Calculated properties

crystal, case, method, remark, "log10 reaction rate (s⁻¹ per free site, from gas, 1 Torr, 25 °C)", "log10 reaction rate (s⁻¹ per free site, from gas, 1 Torr, 250 °C)", "log10 reaction rate (s⁻¹ per free site, from gas, 1 Torr, 600 °C)", log10 of the rate constant in s⁻¹ for reaction from the adsorbed state at 25 °C
H-terminated Si(111) (one H per surface Si atom), "etch step (*Si)GeH3 + H2O(g) → *SiH + GeH3(OH)(g) (H2O breaking the last Ge-Si back bond), computational cell spanning 1.15 nm² in the surface plane", transition-state theory on r2SCAN+rVV10, this method missed its lab check on barriers, -26.4, -14.2, -7.6, -20.4
single-silanol-terminated (101) surface of α-cristobalite SiO2 with a hydroxyl density of 4.9 nm⁻², "etch step (*O)3SiF + H2S(g) → (*O)2SiF(SH) + *OH (H2S breaking the Si-O back bond), computational cell spanning 1.63 nm² in the surface plane", transition-state theory on RPBE//r2SCAN+rVV10, r2SCAN+rVV10 missed its lab check on barriers, -28.8, -15.7, -8.5, -21.0